Calculated properties

Within r²SCAN, Pt5TlSi (P4/mmm) is found to have a SC transition temperature (mu star = 0.10) of 0.15 K and a SC transition temperature (mu star = 0.16) of 0.00 K.
MnP-type MoAs (Pnma) was studied in r²SCAN, where its SC transition temperature (mu star = 0.10) equals 2.2 K and its SC transition temperature (mu star = 0.16) equals 0.64 K.
CaMg2Rh (Pnma) was studied in r²SCAN, where its SC transition temperature (mu star = 0.10) equals 0.00 K and its SC transition temperature (mu star = 0.16) equals 0.00 K.
Ti3N (R-3c) was studied in r²SCAN, where its SC transition temperature (mu star = 0.10) equals 5.5 K and its SC transition temperature (mu star = 0.16) equals 2.2 K.
aluminum (Al) was studied in r²SCAN, where its SC transition temperature (mu star = 0.10) equals 0.86 K and its SC transition temperature (mu star = 0.16) equals 0.00 K.
CaBe2Ge2-type LaIr2Si2 was studied in PBEsol + spin-orbit coupling, where its SC transition temperature (mu star = 0.10) equals 1.7 K and its SC transition temperature (mu star = 0.16) equals 0.53 K.
Within r²SCAN, YSc4Pd5 (P4/mmm) is found to have a SC transition temperature (mu star = 0.10) of 0.00 K and a SC transition temperature (mu star = 0.16) of 0.00 K.
Within r²SCAN, fluorite-type platinum dialuminide is found to have a SC transition temperature (mu star = 0.10) of 0.92 K and a SC transition temperature (mu star = 0.16) of 0.17 K.